rutile TiO2 supercell of 12 formula units with 3 Ti replaced by Ga and another 1 Ga added interstitially, lowest-energy configuration found, relaxed to zero stress, space group P1, ideal rutile axes with a ≤ b, single domain at 0 K and constant strain by DFT (LDA) (remark: the same calculation in r2SCAN+rVV10 missed its lab check; the rutile cell can't hold a distortion that may lower it; undoped rutile TiO2 comes out much too soft) -> mean static permittivity 64.0, static permittivity along a 56.2, static permittivity along b 59.4, static permittivity along c 76.5
rutile-type TiO2 with 1 Al on the Ti sublattice and 1 F on the O sublattice per 8-formula-unit cell, (101) layer lattice-matched by strain to MoO2, lowest in energy of the arrangements tried, space group P1, parent rutile cell axes, single domain under constant strain at 0 K by DFT (PBEsol) (remark: the same calculation in r2SCAN+rVV10 missed its lab check; functionals disagree on how polar it is; for one orientation of the dopants; the cell is polar, so this may be a frozen ferroelectric's response; undoped rutile TiO2 comes out much too soft) -> mean static permittivity 115, static permittivity normal to the film 94.4, static permittivity along a 69.7, static permittivity along b 123, static permittivity along c 153
tetragonal (P42/nmc) HfO2 with Gd on 12.5% of the cation sites and compensating vacancies on 3.12% of the O sites, stress-free, one quasi-random Hf28Gd4O62 cell by DFT (PBEsol) (remark: the same calculation in r2SCAN+rVV10 missed its lab check; the tetragonal cell is distorted, and is tetragonal only on average; the cell is held, and may deform if free) -> mean static permittivity (at fixed strain) 40.2, lowest principal static permittivity (at fixed strain) 30.0, middle principal static permittivity (at fixed strain) 32.4, highest principal static permittivity (at fixed strain) 58.0
Hf0.5Zr0.5O2 (polar orthorhombic, No. 29) doped with Ga and Ta on 3.12% and 3.12% of the cation sites respectively, zero stress, one Hf15Zr15GaTaO64 special quasirandom structure (SQS) by r²SCAN+rVV10 -> mean static permittivity (at fixed strain) 23.4, static permittivity along the long axis a (at fixed strain) 20.2, static permittivity along b (at fixed strain) 25.4, static permittivity along the polar axis c (at fixed strain) 24.6